Simulation summary

When an Al atom (bonded to 3 O at 1.75 to 1.79 Å and 1 N at 1.85 Å; bonded to the added N; 3.7 Å into the amorphous Al2O3 from the interface) at an O vacancy with added N (charge -1; 2.6 Å into the amorphous Al2O3 from the interface) in a stack of Al2O3 on InGaZnO4 (both amorphous) is calculated with r²SCAN ΔSCF on HSE06 geometries (remark: atoms' shifts narrowly missed their lab check; one small model of the interface; includes a wider rearrangement of the stack; the frozen core made Al's shifts 12% off in test molecules), the core-level Al 2p binding-energy shift (relative to the mean line inside the amorphous Al2O3 without the defect) is -0.77 eV.